formula  symmetry  system  functional  remark  result
In1 N1  P6_3mc  (0001) intrinsic stacking fault of type I1 with an He interstitial, net charge 0 e  DFT-r2SCAN  not checked against measurements  segregation energy at the lowest-energy site in the fault (negative = bound) 0.387 eV; segregation energy at the lowest-energy site near the fault (negative = bound) -0.001 eV
Al1 Ni1  Pm-3m  Si_Al at the (110) APB, R = 1/2[1-11], after in-plane sliding away from the ideal structure  RPBE on r²SCAN geometries  not checked against measurements  ΔE_seg (site adjacent to the fault plane, nearest position, negative = segregation favored) -0.189 eV
Cd1 Te1  F-43m  bromine replacing tellurium at the intrinsic stacking fault on the (111) plane, net charge +1 e  HSE06 on r²SCAN geometries  not checked against measurements  dopant segregation energy at the site closest to the fault plane, taken from the side of the polar fault with the lower dopant energy, negative values meaning segregation is favored -0.004 eV; dopant segregation energy at the most favorable site near the fault, taken from the side of the polar fault with the lower dopant energy, negative values meaning segregation is favored -0.009 eV
Ni in place of one Pd atom in the top plane of the Pd(111) surface  -  -  BEEF-vdW on rescaled rev-vdW-DF2 geometries  the same calculation in rev-vdW-DF2 missed its lab check on pure metals; magnetic, but relaxed without spin; reference state: magnetic, but relaxed without spin  energy of the impurity at this site relative to the same kind of site 4.5 Å deep (negative means more stable here) 0.18 eV
Si2 Ta1  P6_222  Ta-site Ga at a (0001) planar stacking fault (SF), displacement vector 1/6[2-1-10]  DFT-r2SCAN  not checked against measurements; a lower structure may be missing  ΔE_seg (site adjacent to the fault plane, nearest position, negative = segregation favored) -0.019 eV; segregation energy at the lowest-energy site near the fault (negative = bound) -0.172 eV; change in fault energy per 1% of sites, estimated for a dilute random solid solution 0.1 mJ/m²
GaN  P63mc  N vacancy at the extrinsic stacking fault on (0001), charge +1  HSE06 on r²SCAN geometries  not checked against measurements  dopant segregation energy at the site closest to the fault plane, taken from the side of the polar fault with the lower dopant energy, negative values meaning segregation is favored 0.138 eV; dopant segregation energy at the most favorable site near the fault, taken from the side of the polar fault with the lower dopant energy, negative values meaning segregation is favored 0.006 eV
W  Im-3m  Ru on W's site at the coherent twin boundary on (112)  RPBE on r²SCAN geometries  not checked against measurements  ΔE_seg (site adjacent to the fault plane, nearest position, negative = segregation favored) -0.452 eV; segregation energy at the lowest-energy site near the fault (negative = bound) -0.562 eV
O1 Zn1  P6_3mc  O-site Te at an IDB* on the (10-10) plane, net charge 0 e  PBEsol on r²SCAN geometries  not checked against measurements  ΔE_seg (site adjacent to the fault plane, nearest position, negative = segregation favored) 0.054 eV; segregation energy at the lowest-energy site near the fault (negative = bound) -0.019 eV
Al  Fm-3m  V replacing Al at the peak of the γ-surface path for a 1/6[11-2] displacement on (111)  RPBE on r²SCAN geometries  not checked against measurements; this method finds another magnetic state  ΔE_seg (site adjacent to the fault plane, nearest position, negative = segregation favored) 0.146 eV; segregation energy at the lowest-energy site near the fault (negative = bound) 0.011 eV
Ru  P6_3/mmc  Cr solute atom at an Ru lattice site near the I2 SF on (0001)  PBEsol on r²SCAN geometries  not checked against measurements; this method finds another magnetic state  ΔE_seg (site adjacent to the fault plane, nearest position, negative = segregation favored) 0.115 eV
SiC  P63mc  Ti on Si's site at the double Shockley stacking fault (6,2) on (0001), 4H polytype, Zhdanov numbers counted towards the Si face, charge 0  PBEsol on rescaled r²SCAN geometries (VASP)  not checked against measurements  stacking-fault segregation energy (site closest to the fault plane, bulk k-site reference, negative if favorable) 0.059 eV; E_seg at the lowest-energy site near the fault (referenced to the cubic site in the bulk, negative means bound) 0.055 eV
In1 P1  F-43m  substitutional Bi solute on the P site at a coherent (111) twin boundary, rotation-type twin, total supercell charge 0  PBEsol on rescaled r²SCAN geometries (VASP)  not checked against measurements  ΔE_seg (site adjacent to the fault plane, nearest position, negative = segregation favored) -0.008 eV
Ir  Fm-3m  Y on Ir's site at the coherent twin boundary on (111)  DFT-r2SCAN  not checked against measurements; the reference site may not be converged  ΔE_seg (site adjacent to the fault plane, nearest position, negative = segregation favored) -0.120 eV; segregation energy at the lowest-energy site near the fault (negative = bound) -0.205 eV
Te1 Zn1  F-43m  substitutional Cd solute on the Zn site at a coherent (111) twin boundary, rotation-type twin, total supercell charge 0  HSE06 on r²SCAN geometries  not checked against measurements  ΔE_seg (site adjacent to the fault plane, nearest position, negative = segregation favored) -0.012 eV
Ge  Fd-3m  N on Ge's site at the intrinsic stacking fault on (111), charge 0, with its carrier, as in a heavily doped crystal  HSE06 on r²SCAN geometries (VASP)  not checked against measurements; the cell has little or no gap  ΔE_seg (site adjacent to the fault plane, nearest position, negative = segregation favored) -0.061 eV
CdS  P63mc  Br on S's site at the I2 stacking fault on (0001), charge +1  DFT-r2SCAN  not checked against measurements  dopant segregation energy at the site closest to the fault plane, taken from the side of the polar fault with the lower dopant energy, negative values meaning segregation is favored 0.022 eV; dopant segregation energy at the most favorable site near the fault, taken from the side of the polar fault with the lower dopant energy, negative values meaning segregation is favored 0.002 eV